Calculated properties

formula, symmetry, method, result
Al3Ag, P4/mmm, DFT-PBEsol, θ_D^el 392.1 K
MgCdSe2, #166, DFT-PBEsol, K_0 68 GPa